At the LDA level, monoclinic Bi2ZnO6 (C2) shows a DOS near EF (about ±0.2 eV) of 0.192 states/eV per atom.